Simulation summary

| formula | symmetry | method | calculated minimum direct gap minus fundamental gap with the modified Becke–Johnson potential [eV] |
|---|---|---|---|
| SrCaLaBiO6 | No. 7 | mBJ | 0.20 |
| ordered Ga0.5Al0.5Sb | No. 160 | mBJ | 0.00 |
| MgSeO4 | Cmcm | mBJ | 0.08 |
| Rb2KGdI6 | No. 5 | mBJ | 0.05 |
| Gd2OSe2 | No. 62 | mBJ | 0.02 |
| Mg6NiO8 | No. 225 | mBJ | 0.28 |